Simulation summary

Ta2MoHg in Fm-3m, at 12 GPa | DFT-PBEsol | lattice parameter a 6.431 angstrom | D_calc 16.45 g/cm^3 | ⟨d_NN⟩ 2.785 angstrom | minimum distance from Ta to its nearest neighbors 2.785 angstrom | longest Ta bond length in the first coordination shell 2.785 angstrom | volume change -4.948 %
tetragonal Ga₄Pt₄YLa in No. 99, (001) in-plane biaxial strain of -2% | DFT-PBEsol | lattice parameter a 4.073 angstrom | c 10.97 angstrom | D_calc 11.74 g/cm^3 | ⟨d_NN⟩ 2.622 angstrom | minimum distance from Ga to its nearest neighbors 2.435 angstrom | longest Ga bond length in the first coordination shell 2.570 angstrom
Mg3Cd3SeTe5 in P3m1 | DFT-r2SCAN | lattice parameter a 4.555 angstrom | c 22.27 angstrom | D_calc 4.677 g/cm^3 | ⟨d_NN⟩ 2.758 angstrom | minimum distance from Cd to its nearest neighbors 2.735 angstrom | longest Cd bond length in the first coordination shell 2.844 angstrom
NaYBi6 in P4/mmm, -3% biaxial strain in the (001) plane | DFT-PBEsol | lattice parameter a 4.681 angstrom | c 10.38 angstrom | D_calc 9.973 g/cm^3 | ⟨d_NN⟩ 3.310 angstrom | minimum distance from Y to its nearest neighbors 3.310 angstrom | longest Y bond length in the first coordination shell 3.485 angstrom
orthorhombic AlY₃N₄ in No. 65, Cmmm ordered phase | DFT-PBEsol | lattice parameter a 6.597 angstrom | cell length b 9.530 angstrom | c 3.313 angstrom | D_calc 5.577 g/cm^3 | ⟨d_NN⟩ 2.302 angstrom
KLaO2 in R-3m | DFT (LDA) | lattice parameter a 3.663 angstrom | c 18.14 angstrom | D_calc 4.965 g/cm^3 | ⟨d_NN⟩ 2.517 angstrom [measured: a = 3.7, c = 18.71 Å (α-NaFeO2 type, X-ray powder diffraction), density 4.68 g/cm³ (α-NaFeO2 type, powder, directly measured, not X-ray density)]
TiAlO3 in R3c, +3% uniaxial strain along [1-100] | DFT-PBEsol | lattice parameter a 5.058 angstrom | c 13.27 angstrom | D_calc 4.259 g/cm^3 | ⟨d_NN⟩ 1.899 angstrom | minimum distance from Ti to its nearest neighbors 1.995 angstrom | longest Ti bond length in the first coordination shell 2.114 angstrom
Sn2S3Te in Ima2 | DFT-PBE | lattice parameter a 7.890 angstrom | cell length b 10.77 angstrom | c 7.553 angstrom | D_calc 4.775 g/cm^3 | ⟨d_NN⟩ 2.658 angstrom
monoclinic Ni₂Pd₃Co in No. 12, -4.5% strain applied along the [001] axis | DFT (LDA) | lattice parameter a 13.59 angstrom | cell length b 2.700 angstrom | c 4.213 angstrom | D_calc 11.23 g/cm^3 | ⟨d_NN⟩ 2.500 angstrom | minimum distance from Pd to its nearest neighbors 2.499 angstrom
Ta2WRu9 in P4/mmm | DFT-PBEsol | lattice parameter a 3.839 angstrom | c 11.55 angstrom | D_calc 14.20 g/cm^3 | ⟨d_NN⟩ 2.698 angstrom | minimum distance from W to its nearest neighbors 2.684 angstrom | longest W bond length in the first coordination shell 2.714 angstrom
trigonal ordered Ga₀.₅Al₀.₅N in No. 156, +2% strain applied along the [0001] axis | DFT-PBEsol | lattice parameter a 3.135 angstrom | c 5.197 angstrom | D_calc 4.683 g/cm^3 | ⟨d_NN⟩ 1.918 angstrom | minimum distance from N to its nearest neighbors 1.909 angstrom | longest N bond length in the first coordination shell 1.980 angstrom
trigonal CrTi₂N₃ in No. 164, +1.5% strain applied along the [0001] axis | DFT-PBE | lattice parameter a 2.989 angstrom | c 7.289 angstrom | D_calc 5.588 g/cm^3 | ⟨d_NN⟩ 2.102 angstrom | minimum distance from Ti to its nearest neighbors 2.123 angstrom | longest Ti bond length in the first coordination shell 2.128 angstrom
tetragonal TiPbO₂S in No. 123 | DFT-PBE | lattice parameter a 3.966 angstrom | c 4.991 angstrom | D_calc 6.750 g/cm^3 | ⟨d_NN⟩ 2.250 angstrom
K2Li4Mn2O5 in P21/c | PBE+U | lattice parameter a 6.956 angstrom | cell length b 5.967 angstrom | c 11.29 angstrom | β (conventional cell) 125.8 deg
orthorhombic ZnSn₅O₆ in No. 25, -1% strain applied along the [010] axis | r²SCAN+D3(BJ) | lattice parameter a 3.827 angstrom | cell length b 11.31 angstrom | c 4.745 angstrom | D_calc 6.102 g/cm^3 | ⟨d_NN⟩ 2.132 angstrom | minimum distance from Zn to its nearest neighbors 1.987 angstrom
orthorhombic Sn₂MoNbS₈ in No. 25, (010) in-plane biaxial strain of +0.75% | PBE+D3(BJ) | lattice parameter a 3.440 angstrom | cell length b 11.56 angstrom | c 6.218 angstrom | D_calc 4.585 g/cm^3 | ⟨d_NN⟩ 2.475 angstrom | minimum distance from Nb to its nearest neighbors 2.472 angstrom
HfSn3Se8 in Cmmm, at 1 GPa | DFT-PBEsol | lattice parameter a 10.29 angstrom | cell length b 11.17 angstrom | c 5.181 angstrom | D_calc 6.507 g/cm^3 | ⟨d_NN⟩ 2.774 angstrom | minimum distance from Se to its nearest neighbors 2.611 angstrom
monoclinic MnCdSeTe in No. 8, (001) in-plane biaxial strain of -1% | DFT-PBEsol | lattice parameter a 18.64 angstrom | cell length b 4.333 angstrom | c 8.766 angstrom | D_calc 5.388 g/cm^3 | ⟨d_NN⟩ 2.593 angstrom | minimum distance from Te to its nearest neighbors 2.667 angstrom
InSb3Te6, sheet | DFT-PBEsol | lattice parameter a 4.242 angstrom | cell length b 7.290 angstrom | ⟨d_NN⟩ 2.972 angstrom | height difference Δz between the highest and lowest atoms 7.297 angstrom
rhombohedral Ag₂I₃ in No. 167, P = 4 GPa | DFT-PBE | lattice parameter a 7.232 angstrom | c 19.56 angstrom | D_calc 6.706 g/cm^3 | ⟨d_NN⟩ 2.900 angstrom | minimum distance from Ag to its nearest neighbors 2.900 angstrom | longest Ag bond length in the first coordination shell 2.928 angstrom
Al5InWO12 in P1, -0.5% biaxial strain in the (001) plane | DFT-PBE | lattice parameter a 5.629 angstrom | cell length b 5.764 angstrom | c 6.088 angstrom | D_calc 5.510 g/cm^3 | ⟨d_NN⟩ 1.892 angstrom | minimum distance from Al to its nearest neighbors 1.820 angstrom
monoclinic WNbTa₂O₈ in No. 10 | DFT-PBE | lattice parameter a 4.990 angstrom | cell length b 2.850 angstrom | c 9.990 angstrom | D_calc 8.960 g/cm^3 | ⟨d_NN⟩ 2.018 angstrom | β (conventional cell) 90.21 deg
Y2Sc5N7 in R-3m, +3% biaxial strain in the (0001) plane | DFT (LDA) | lattice parameter a 3.314 angstrom | c 54.33 angstrom | D_calc 4.828 g/cm^3 | ⟨d_NN⟩ 2.297 angstrom | minimum distance from Y to its nearest neighbors 2.375 angstrom | longest Y bond length in the first coordination shell 2.375 angstrom
trigonal Sn₂ZnNi in No. 164, P = 5 GPa | DFT-PBEsol | lattice parameter a 4.094 angstrom | c 4.899 angstrom | D_calc 8.443 g/cm^3 | ⟨d_NN⟩ 2.517 angstrom | minimum distance from Ni to its nearest neighbors 2.449 angstrom | longest Ni bond length in the first coordination shell 2.584 angstrom